Relaxed structures from a DFT study of Ga on Hf's site near the interface of amorphous HfO2 on amorphous InGaZn4O7

They can include metastable forms and reference structures, such as a clean host or a free molecule. Learned potentials proposed many of the starting structures, and made any amorphous part.

A periodic cell (Ga12Hf39In11O157Zn44, charge -1), relaxed in r2SCAN:
263
Lattice="11 0 0 0 11 0 0 0 26.5684" pbc="T T T"
O 4.307 8.786 0.125
O 2.949 6.558 0.648
O 10.952 7.145 0.582
In 1.631 2.527 0.717
O 9.703 9.524 0.925
Zn 0.132 10.842 1.035
O 6.771 8.847 1.129
Zn 7.391 7.024 1.196
Zn 5.939 1.76 1.318
O 1.394 4.469 1.385
O 6.184 5.495 1.358
Zn 2.844 8.402 1.53
O 5.289 10.934 1.495
Zn 3.375 0.102 1.572
O 1.78 9.959 1.558
In 7.951 10.504 1.609
Zn 4.44 6.057 1.938
O 10.97 1.626 1.988
O 7.917 1.483 2.15
Zn 10.204 7.977 2.203
O 2.744 1.832 2.346
Ga 9.396 2.366 2.722
O 5.556 3.085 2.66
O 8.973 4.131 2.679
Zn 6.995 4.306 2.699
Zn 5.455 9.248 2.698
O 8.492 7.244 2.833
O 4.235 7.775 2.893
Zn 1.521 5.127 3.156
Zn 1.12 1.75 3.614
O 3.507 5.368 3.575
O 7.128 10.033 3.648
In 3.803 3.171 3.668
O 0.193 6.467 3.667
O 10.308 9.154 3.945
O 4.145 10.484 3.972
In 9.107 5.694 4.133
Zn 5.838 0.318 4.411
O 1.772 3.466 4.371
O 9.985 1.85 4.482
Zn 8.243 8.687 4.464
O 7.148 4.866 4.631
Ga 3.644 6.988 4.613
O 2.239 8.333 4.585
Zn 10.168 10.936 4.703
Ga 0.462 7.928 4.772
O 1.372 0.301 5.05
O 5.025 2.068 5.083
Ga 2.837 10.02 5.094
Zn 6.387 3.361 5.469
O 8.318 7.195 5.688
O 5.089 7.367 5.704
Zn 1.108 4.653 5.847
O 10.103 4.943 5.867
Zn 9.61 3.044 6.061
Zn 6.574 6.139 6.087
O 8.959 10.397 6.13
O 2.446 6.066 6.217
O 6.057 10.849 6.415
Ga 1.246 1.343 6.6
O 0.15 7.911 6.584
O 7.813 2.417 6.732
Zn 5.394 8.985 6.722
Zn 4.718 1.286 6.808
Ga 7.742 0.5 6.949
O 0.522 2.987 6.892
O 5.4 4.511 6.887
O 3.332 9.504 6.864
In 9.512 6.566 7.329
O 2.892 1.145 7.419
Zn 10.266 9.555 7.368
Zn 3.751 5.293 7.476
Zn 2.049 7.677 7.52
O 0.169 0.3 7.687
O 7.677 5.523 7.983
O 6.381 8.346 8.338
In 6.637 3.65 8.412
O 5.273 2.029 8.528
Ga 2.696 10.467 8.452
Zn 0.681 3.885 8.684
O 10.725 5.565 8.732
O 7.742 0.279 8.766
O 3.524 6.906 8.82
O 9.445 8.396 8.753
O 1.496 9.095 8.829
O 2.642 4.16 8.877
Zn 3.345 2.368 9.21
Ga 0.272 0.935 9.425
Zn 4.665 8.368 9.439
Zn 5.776 0.547 9.64
In 6.761 6.471 9.596
O 4.224 10.26 9.59
O 2.071 0.782 9.836
O 10.712 2.61 9.795
In 7.744 9.35 9.797
O 5.372 4.91 10.034
In 10.987 8.96 10.313
Zn 8.291 1.356 10.443
O 7.39 3.124 10.41
In 3.314 5.529 10.445
O 10.141 10.9 10.391
Ga 10.311 5.922 10.46
O 6.083 8.014 10.849
O 8.458 6.137 10.869
O 4.087 2.117 11.045
O 0.568 7.116 11.061
O 6.929 10.988 11.11
Zn 5.585 3.372 11.365
O 8.975 8.883 11.499
In 3.338 10.995 11.527
Zn 8.432 4.283 11.625
O 10.432 4.554 11.715
Zn 10.775 2.628 11.76
O 1.592 9.8 11.918
O 2.304 4.614 12.073
O 3.73 6.929 12.059
Zn 2.078 7.963 12.173
O 9.092 1.603 12.307
Zn 9.445 10.634 12.266
Zn 2.735 2.675 12.388
Zn 8.321 7.403 12.536
Ga 5.186 7.969 12.568
O 4.733 9.761 12.581
O 1.014 1.819 12.963
Zn 6.399 10.798 12.964
Zn 0.566 5.452 13.071
O 5.133 4.029 13.17
O 6.572 7.051 13.403
O 3.704 0.948 13.457
O 8.167 4.109 13.536
Zn 3.461 5.104 13.651
Zn 1.053 10.871 13.697
O 6.532 1.636 13.794
O 1.403 7.115 13.768
Ga 8.268 2.279 13.879
Zn 6.475 5.116 13.946
O 9.562 6.662 13.86
O 10.218 9.967 13.906
O 7.183 9.605 14.305
O 2.926 3.208 14.376
Zn 10.753 8.111 14.354
O 10.916 4.258 14.615
Zn 4.082 10.274 14.595
Hf 4.787 2.256 14.688
O 4.537 8.211 14.7
O 2.19 9.726 14.868
Hf 1.119 2.687 14.995
O 9.323 1.527 15.19
Hf 9.254 5.249 15.309
Hf 2.598 7.723 15.408
Hf 8.768 10.307 15.422
O 3.079 5.758 15.469
Hf 6.522 7.863 15.541
O 0.981 0.847 15.609
O 7.237 5.898 15.591
O 4.754 0.693 16.012
O 5.035 3.768 16.057
O 8.479 8.339 16.134
O 8.155 3.743 16.186
O 0.662 7.928 16.155
O 7.537 0.454 16.562
O 10.271 9.973 16.693
O 1.814 3.314 16.808
Hf 1.328 10.255 16.881
O 5.362 6.586 17.016
O 5.884 9.114 17.034
O 9.79 6.01 17.063
Hf 8.711 2.082 17.22
Hf 3.335 4.674 17.189
O 2.941 8.777 17.155
Hf 6.571 4.713 17.357
Hf 10.151 7.977 17.521
Hf 5.819 0.09 17.678
O 1.913 0.69 18.106
O 10.209 3.513 18.052
Hf 4.479 7.936 18.204
O 10.115 1.022 18.304
O 7.207 2.857 18.309
O 2.969 6.282 18.413
Hf 0.862 2.299 18.519
O 4.859 4.306 18.516
O 7.667 5.781 18.68
O 0.484 9.26 18.654
O 7.432 0.287 19.032
O 8.785 8.661 18.955
O 4.669 9.914 18.971
O 5.059 1.526 19.202
O 2.255 3.852 19.2
Hf 9.535 5.127 19.165
O 0.144 6.677 19.216
Hf 9.28 10.632 19.6
O 5.614 7.472 19.887
Hf 4.133 3.283 20.113
Hf 1.743 5.662 20.17
Hf 7.149 2.025 20.317
O 8.602 3.649 20.372
Hf 7.637 7.78 20.377
O 0.536 2.015 20.499
Hf 1.075 8.885 20.484
Hf 4.323 0.032 20.563
O 2.364 10.391 20.661
O 10.863 4.684 20.795
O 2.636 7.545 20.792
O 8.915 1.156 20.864
O 8.868 6.403 20.971
O 10.796 10.385 21.046
O 3.281 1.737 21.14
O 5.852 3.46 21.112
O 3.422 4.877 21.32
O 8.305 9.546 21.307
O 6.124 0.557 21.419
Hf 9.937 2.783 21.584
Hf 4.656 7.421 21.739
Hf 1.534 0.84 21.901
O 4.677 9.492 21.885
O 10.916 7.914 22.024
O 6.658 8.055 22.261
O 1.33 5.838 22.404
Hf 10.112 5.935 22.517
O 7.803 2.591 22.689
O 5.702 5.93 22.686
O 1.507 2.987 22.828
Hf 6.496 10.121 22.795
Hf 9.889 9.905 22.902
O 10.763 1.104 23.036
Hf 6.43 4.084 23
O 1.35 9.704 22.996
O 10.188 3.962 23.25
Hf 2.726 4.432 23.255
O 3.581 7.515 23.428
Hf 1.529 7.665 23.444
O 8.214 5.54 23.517
O 4.52 3.497 23.637
O 8.243 10.93 23.554
O 2.607 0.777 23.68
O 8.849 8.283 23.811
O 5.672 0.772 24.072
Hf 7.066 7.15 24.166
Hf 0.289 2.537 24.542
O 10.933 6.773 24.506
O 6.07 8.994 24.627
Hf 7.637 1.494 24.667
O 2.422 5.78 24.807
Hf 4.089 1.77 24.87
O 10.666 9.809 24.857
O 7.053 3.594 24.987
Zn 8.983 4.228 24.957
Hf 1.752 10.475 24.989
O 9.379 2.172 25.22
O 2.273 3.054 25.299
O 5.558 6.212 25.334
O 2.043 8.475 25.279
Hf 3.882 7.298 25.485
Hf 9.842 8.149 25.682
O 10.855 4.224 25.753
O 0.721 0.995 25.999
O 8.175 7.059 25.966
O 3.329 0.31 26.063
O 7.175 0.242 26.253
Zn 5.804 4.441 26.273
O 4.974 2.681 26.435
Hf 1.071 5.697 26.373
Ga 5.813 9.849 26.366

A periodic cell (Ga12Hf39In11O157Zn44, charge +3), relaxed in r2SCAN:
263
Lattice="11 0 0 0 11 0 0 0 26.5684" pbc="T T T"
O 4.415 8.555 0.211
O 10.953 7.13 0.576
O 2.945 6.466 0.681
In 1.487 2.524 0.843
O 9.675 9.507 0.867
Zn 0.116 10.797 1.01
O 6.693 8.839 1.053
Zn 7.344 7.035 1.157
O 1.916 9.999 1.214
Zn 5.913 1.708 1.345
O 6.164 5.49 1.343
O 1.279 4.474 1.484
Zn 2.854 8.357 1.469
In 7.896 10.459 1.54
O 5.179 10.905 1.523
O 10.875 1.562 2.004
Zn 4.417 6.022 1.996
Zn 3.326 0.049 2.093
O 7.83 1.433 2.128
Zn 10.143 7.924 2.192
O 2.634 1.828 2.464
O 5.404 3.136 2.539
Zn 5.466 9.143 2.632
Ga 9.298 2.33 2.731
O 8.867 4.095 2.68
Zn 6.905 4.279 2.713
O 8.412 7.232 2.792
O 4.184 7.769 2.918
Zn 1.465 5.158 3.231
O 3.465 5.368 3.617
O 7.045 9.983 3.598
Zn 0.975 1.824 3.704
In 3.732 3.186 3.73
O 0.098 6.484 3.656
O 10.247 9.153 3.903
O 3.989 10.528 3.961
In 9.032 5.686 4.123
Zn 5.768 0.247 4.397
O 1.709 3.499 4.431
O 9.927 1.85 4.483
Zn 8.2 8.727 4.517
O 7.059 4.853 4.611
O 2.167 8.34 4.565
Ga 3.577 6.99 4.659
Zn 10.137 10.923 4.713
Ga 0.386 7.933 4.771
O 5.019 2.053 5.029
O 1.272 0.287 5.071
Ga 2.735 10.012 5.151
Zn 6.377 3.331 5.508
O 8.242 7.174 5.665
O 5.046 7.365 5.716
Zn 1.036 4.674 5.904
O 10.032 4.947 5.862
Zn 9.56 3.046 6.09
Zn 6.512 6.119 6.101
O 8.877 10.348 6.088
O 2.391 6.088 6.232
O 5.994 10.84 6.388
Ga 1.179 1.347 6.622
O 0.076 7.914 6.577
O 7.765 2.401 6.723
Zn 5.356 8.971 6.745
Zn 4.668 1.301 6.778
Ga 7.688 0.483 6.926
O 0.455 2.991 6.913
O 5.348 4.504 6.874
O 3.295 9.489 6.868
In 9.453 6.562 7.33
O 2.845 1.129 7.387
Zn 10.205 9.557 7.372
Zn 3.7 5.292 7.488
Zn 1.977 7.662 7.547
O 0.079 0.307 7.684
O 7.608 5.53 7.965
In 6.577 3.659 8.435
O 6.346 8.344 8.352
Ga 2.662 10.464 8.446
O 5.213 2.031 8.514
O 7.7 0.274 8.741
Zn 0.63 3.884 8.709
O 10.686 5.574 8.73
O 3.476 6.904 8.832
O 9.398 8.386 8.752
O 1.449 9.101 8.82
O 2.599 4.156 8.878
Zn 3.301 2.366 9.208
Ga 0.226 0.931 9.422
Zn 4.624 8.363 9.436
Zn 5.757 0.537 9.596
In 6.728 6.474 9.609
O 4.192 10.259 9.584
O 2.035 0.787 9.815
O 10.664 2.601 9.808
In 7.717 9.352 9.798
O 5.336 4.907 10.028
In 10.945 8.941 10.303
Zn 8.274 1.365 10.42
O 7.36 3.127 10.412
In 3.278 5.525 10.444
O 10.105 10.879 10.377
Ga 10.282 5.923 10.463
O 8.425 6.134 10.875
O 6.029 8.018 10.861
O 4.053 2.116 11.059
O 0.545 7.114 11.076
O 6.901 10.994 11.082
Zn 5.57 3.373 11.369
O 8.938 8.88 11.51
In 3.311 10.995 11.494
Zn 8.414 4.28 11.632
O 10.414 4.56 11.723
Zn 10.768 2.635 11.764
O 1.585 9.809 11.934
O 2.289 4.602 12.079
O 3.701 6.902 12.111
Zn 2.05 7.963 12.184
Zn 9.437 10.637 12.243
O 9.082 1.604 12.287
Zn 2.738 2.682 12.408
Zn 8.294 7.391 12.54
Ga 5.161 7.963 12.568
O 4.716 9.777 12.601
Zn 6.415 10.798 12.93
O 1.011 1.844 12.982
Zn 0.557 5.459 13.064
O 5.143 4.032 13.173
O 6.535 7.051 13.429
O 3.658 0.939 13.465
O 8.181 4.122 13.562
Zn 3.489 5.158 13.603
Zn 1.056 10.89 13.688
O 6.529 1.633 13.768
Ga 8.266 2.289 13.845
O 1.378 7.127 13.794
O 9.543 6.676 13.872
O 10.214 9.997 13.895
Zn 6.488 5.107 13.974
Zn 10.729 8.139 14.308
O 7.152 9.607 14.294
O 2.96 3.212 14.379
O 10.94 4.284 14.642
Zn 4.085 10.269 14.557
Hf 4.818 2.274 14.688
O 4.502 8.252 14.726
O 2.196 9.752 14.882
Hf 1.137 2.71 14.997
O 9.308 1.541 15.171
Hf 9.287 5.275 15.333
O 3.115 5.778 15.439
Hf 2.568 7.733 15.427
Hf 8.736 10.351 15.364
Hf 6.518 7.863 15.53
O 0.967 0.869 15.613
O 7.269 5.913 15.617
O 4.757 0.676 15.973
O 5.108 3.769 16.049
O 0.621 8.036 16.15
O 8.481 8.365 16.112
O 8.212 3.78 16.233
O 7.515 0.5 16.521
O 10.207 10.062 16.685
O 1.858 3.327 16.815
Hf 1.302 10.288 16.872
O 5.37 6.574 17.016
O 5.876 9.111 17.012
Hf 3.402 4.663 17.134
O 9.84 6.034 17.125
Hf 8.736 2.08 17.197
O 2.89 8.772 17.198
Hf 6.613 4.743 17.379
Hf 10.085 8.039 17.478
Hf 5.827 0.078 17.642
O 1.951 0.7 18.094
O 10.255 3.515 18.086
Hf 4.47 7.933 18.199
O 10.165 1.049 18.308
O 7.239 2.863 18.302
O 2.975 6.242 18.344
Hf 0.931 2.317 18.536
O 4.899 4.289 18.516
O 7.701 5.819 18.748
O 0.317 9.395 18.665
O 8.745 8.654 18.937
O 7.51 0.277 18.961
O 4.708 9.894 18.954
O 5.081 1.507 19.186
O 2.316 3.81 19.241
Hf 9.578 5.13 19.203
O 0.272 6.834 19.342
Hf 9.366 10.586 19.576
O 5.641 7.446 19.854
Hf 4.184 3.245 20.097
Hf 1.846 5.683 20.109
Hf 7.204 1.998 20.239
Hf 7.661 7.708 20.34
O 8.647 3.638 20.356
Hf 1.073 8.783 20.388
O 0.623 1.992 20.534
Hf 4.345 10.982 20.542
O 2.385 10.323 20.579
O 2.753 7.58 20.654
O 8.969 1.141 20.824
O 10.935 4.677 20.773
O 8.954 6.396 21
O 5.91 3.38 21.124
O 10.883 10.353 21.08
O 3.337 1.679 21.199
O 3.585 5.002 21.219
O 6.207 0.488 21.327
O 8.37 9.529 21.3
Hf 9.996 2.754 21.584
Hf 4.697 7.41 21.687
Hf 1.583 0.723 21.866
O 4.689 9.473 21.909
O 10.973 8.002 22.085
O 6.701 8.046 22.208
O 1.402 5.944 22.334
Hf 10.232 5.932 22.508
O 5.856 5.907 22.616
O 7.972 2.602 22.707
Hf 6.566 10.098 22.737
Hf 9.91 9.872 22.878
O 10.831 1.148 22.977
O 1.712 3.237 22.963
Hf 6.525 4.059 22.955
O 1.687 9.738 23.058
O 10.338 3.951 23.23
Hf 2.938 4.692 23.166
O 3.588 7.205 23.376
Hf 1.566 7.729 23.475
O 4.621 3.563 23.644
O 8.319 5.479 23.567
O 8.296 10.883 23.59
O 2.383 1.006 23.814
O 8.873 8.244 23.79
O 5.802 0.918 23.89
Hf 7.1 7.156 24.139
Hf 0.571 2.443 24.512
O 10.993 6.727 24.504
O 6.046 8.977 24.561
Hf 7.67 1.43 24.693
Hf 4.139 1.828 24.776
Zn 9.117 4.073 24.836
O 10.827 9.662 24.762
O 2.471 5.645 24.904
O 7.181 3.551 24.993
O 9.499 2.145 25.148
Hf 1.954 10.418 25.085
O 5.628 6.112 25.268
O 2.205 8.387 25.294
Hf 3.915 7.131 25.5
O 2.455 2.877 25.593
O 3.883 10.955 25.621
O 0.011 4.075 25.744
Hf 9.872 8.113 25.661
O 0.83 0.887 26.032
O 8.156 7.09 25.963
O 7.068 0.223 26.231
Ga 5.528 9.976 26.22
O 5.214 2.608 26.323
Zn 5.917 4.419 26.262
Hf 1.083 5.643 26.422

A periodic cell (Ga12Hf39In11O157Zn44, charge +4, net moment 1 μB), relaxed in r2SCAN:
263
Lattice="11 0 0 0 11 0 0 0 26.5684" pbc="T T T"
O 4.514 8.635 0.347
O 3.013 6.555 0.64
O 0.005 7.175 0.567
In 1.465 2.542 0.851
O 9.621 9.52 0.851
Zn 0.099 10.801 1
Zn 7.389 6.937 1.15
O 6.574 8.689 1.184
O 6.134 5.437 1.343
O 1.88 9.996 1.326
Zn 5.914 1.779 1.372
O 1.348 4.516 1.46
Zn 2.812 8.357 1.519
In 7.798 10.432 1.5
O 5.208 10.973 1.526
O 10.864 1.58 1.999
Zn 4.395 6.03 2.002
Zn 3.332 0.074 2.086
O 7.821 1.431 2.071
Zn 10.155 7.95 2.179
O 2.636 1.852 2.469
O 5.424 3.148 2.642
Ga 9.273 2.319 2.717
O 8.85 4.098 2.679
Zn 6.906 4.298 2.73
O 8.439 7.219 2.773
Zn 5.399 9.138 2.751
O 4.131 7.743 2.968
Zn 1.455 5.16 3.228
O 3.456 5.352 3.634
O 7.047 9.992 3.585
Zn 0.958 1.819 3.697
O 0.101 6.484 3.664
In 3.694 3.196 3.769
O 10.233 9.151 3.906
O 4.01 10.508 3.95
In 9.048 5.696 4.122
Zn 5.774 0.267 4.402
O 1.664 3.505 4.434
O 9.894 1.845 4.473
Zn 8.201 8.74 4.522
O 7.071 4.844 4.626
O 2.152 8.342 4.607
Ga 3.554 6.971 4.693
Zn 10.125 10.925 4.707
Ga 0.374 7.938 4.776
O 4.992 2.05 5.047
O 1.275 0.297 5.064
Ga 2.736 10.019 5.141
Zn 6.368 3.313 5.505
O 8.207 7.171 5.662
O 5.038 7.355 5.74
Zn 1.013 4.681 5.911
O 10.01 4.952 5.871
Zn 9.546 3.044 6.083
Zn 6.503 6.109 6.116
O 8.863 10.336 6.079
O 2.38 6.086 6.247
O 5.993 10.835 6.383
Ga 1.168 1.353 6.617
O 0.044 7.901 6.58
O 7.752 2.401 6.72
Zn 4.66 1.278 6.794
Zn 5.345 8.966 6.768
Ga 7.685 0.481 6.927
O 0.435 2.992 6.915
O 5.336 4.515 6.862
O 3.305 9.517 6.864
In 9.428 6.561 7.342
O 2.831 1.148 7.392
Zn 10.191 9.554 7.372
Zn 3.688 5.298 7.51
Zn 1.955 7.657 7.549
O 0.062 0.305 7.668
O 7.567 5.549 7.974
In 6.564 3.665 8.443
O 6.331 8.349 8.389
Ga 2.647 10.469 8.433
O 5.206 2.038 8.516
O 7.695 0.276 8.74
Zn 0.612 3.879 8.712
O 10.665 5.569 8.732
O 3.464 6.918 8.84
O 9.384 8.384 8.756
O 1.436 9.102 8.805
O 2.582 4.167 8.895
Zn 3.289 2.372 9.201
Ga 0.198 0.925 9.408
Zn 4.605 8.377 9.47
Zn 5.75 0.538 9.594
In 6.693 6.491 9.642
O 4.173 10.273 9.582
O 2.006 0.786 9.804
O 10.637 2.593 9.803
In 7.716 9.359 9.812
O 5.311 4.911 10.039
In 10.939 8.931 10.298
Zn 8.264 1.363 10.422
O 7.337 3.123 10.419
O 10.094 10.866 10.376
In 3.255 5.554 10.454
Ga 10.269 5.914 10.467
O 8.408 6.129 10.873
O 5.986 8.043 10.911
O 4.022 2.106 11.067
O 0.54 7.103 11.077
O 6.892 10.991 11.078
Zn 5.545 3.368 11.375
In 3.264 -0.001 11.464
O 8.941 8.876 11.524
Zn 8.402 4.27 11.626
O 10.401 4.544 11.716
Zn 10.749 2.618 11.76
O 1.564 9.796 11.933
O 2.266 4.642 12.098
O 3.684 6.919 12.142
Zn 2.015 7.951 12.217
O 9.077 1.587 12.29
Zn 2.676 2.736 12.325
Zn 9.453 10.628 12.256
Zn 8.289 7.38 12.533
Ga 5.126 7.999 12.638
O 4.672 9.856 12.649
Zn 6.421 10.803 12.923
O 1.02 1.805 12.952
Zn 0.517 5.469 13.075
O 5.133 4.045 13.185
O 6.546 7.064 13.438
O 3.643 0.917 13.495
O 8.171 4.104 13.558
Zn 3.494 5.18 13.59
O 6.527 1.638 13.748
Zn 1.062 10.827 13.693
O 9.557 6.616 13.834
O 1.34 7.134 13.838
Ga 8.275 2.272 13.855
O 10.207 9.99 13.935
Zn 6.491 5.122 13.961
O 2.978 3.069 14.325
Zn 10.658 8.113 14.349
O 7.139 9.619 14.305
O 10.942 4.226 14.617
Hf 4.863 2.299 14.717
O 4.512 8.198 14.708
Zn 4.119 10.238 14.678
O 2.222 9.734 14.901
Hf 1.117 2.638 14.968
O 9.345 1.54 15.167
Hf 9.283 5.214 15.296
O 3.092 5.74 15.424
Hf 2.567 7.721 15.433
Hf 8.719 10.346 15.367
Hf 6.553 7.846 15.53
O 0.951 0.816 15.614
O 7.29 5.896 15.618
O 4.759 0.681 15.979
O 8.582 8.349 16.039
O 5.116 3.772 16.056
O 8.2 3.734 16.225
O 0.581 8.149 16.168
O 7.476 0.538 16.437
O 1.882 3.296 16.762
O 10.119 10.169 16.877
Hf 1.303 10.263 16.887
O 5.397 6.582 17.01
O 5.901 9.117 16.982
Hf 3.408 4.656 17.14
O 9.862 5.945 17.081
Hf 8.713 2.049 17.207
O 2.9 8.765 17.195
Hf 6.643 4.747 17.398
Hf 10.124 7.907 17.548
Hf 5.857 0.082 17.632
O 2.012 0.664 18.087
O 10.254 3.389 18.14
O 10.264 0.961 18.19
Hf 4.493 7.934 18.193
O 7.283 2.899 18.347
O 2.975 6.254 18.309
Hf 1.023 2.306 18.499
O 4.925 4.309 18.51
O 0.327 9.303 18.721
O 7.742 5.817 18.751
O 8.669 8.601 18.814
O 7.596 0.317 18.883
O 4.739 9.895 18.932
O 5.134 1.514 19.17
O 2.36 3.826 19.179
Hf 9.593 5.066 19.225
O 0.202 6.705 19.225
Hf 9.393 10.493 19.539
O 5.672 7.459 19.839
Hf 4.235 3.273 20.103
Hf 1.851 5.689 20.078
Hf 7.249 1.96 20.277
Hf 7.709 7.688 20.331
O 8.648 3.64 20.434
Hf 4.375 0.017 20.497
O 0.675 2.01 20.497
Hf 1.151 8.852 20.457
O 2.424 10.372 20.542
O 2.781 7.582 20.593
O 9.042 1.112 20.752
O 10.978 4.654 20.779
O 8.989 6.368 21.015
O 5.943 3.379 21.131
O 10.959 10.417 21.094
O 3.371 1.706 21.175
O 3.606 5.02 21.18
O 8.637 9.377 21.155
O 6.234 0.416 21.316
Hf 10.043 2.73 21.57
Hf 4.733 7.439 21.659
Hf 1.609 0.748 21.853
O 4.592 9.498 21.913
O 0.022 8.01 22.087
O 6.715 8.178 22.206
O 1.428 5.977 22.316
Hf 10.273 5.904 22.512
O 5.918 5.952 22.567
O 7.92 2.515 22.715
Hf 9.872 9.834 22.809
Hf 6.283 10.171 22.907
O 10.861 1.205 22.966
O 1.795 3.317 23.003
Hf 6.586 4.075 22.951
O 1.743 9.741 23.014
O 10.335 3.94 23.222
Hf 3.007 4.772 23.153
O 3.613 7.212 23.332
Hf 1.591 7.737 23.502
O 8.2 10.796 23.498
O 8.3 5.445 23.593
O 4.676 3.608 23.662
O 2.382 1.047 23.801
O 8.902 8.194 23.764
O 5.725 0.884 23.961
Hf 7.125 7.149 24.076
Hf 0.599 2.512 24.488
O 0.032 6.727 24.523
Hf 7.725 1.417 24.618
O 5.804 8.879 24.611
O 10.847 9.641 24.718
Hf 4.083 1.925 24.795
Zn 9.139 4.078 24.882
O 2.537 5.745 24.893
O 7.194 3.505 25.01
Hf 1.904 10.463 25.019
O 9.51 2.122 25.145
O 5.652 6.1 25.239
O 2.321 8.476 25.285
Hf 4.029 7.253 25.459
O 2.446 2.936 25.619
O 3.8 0.042 25.677
O 0.01 4.12 25.746
Hf 9.874 8.115 25.657
O 8.151 7.118 25.944
O 0.821 0.912 26.027
O 7.063 0.136 26.16
Zn 5.896 4.422 26.218
Ga 5.405 10.151 26.219
O 5.183 2.637 26.357
Hf 1.138 5.683 26.397
